Nb<sub>2</sub>N (space group #162), Cl<sub>i</sub> center, ground-state site, Cl source: HCl, by-product: H<sub>2</sub> by PBEsol on rescaled r2SCAN geometries (remark: not checked against measurements; the lowest interstitial has a host atom off its site, which may take a high barrier to reach; in the undisturbed crystal it would dissolve less, bind to vacancies more strongly and perhaps move faster) => dissolution energy neglecting zero-point vibrations 4.34 eV, ZPE-corrected solution energy (ZPE from r2SCAN) 4.35 eV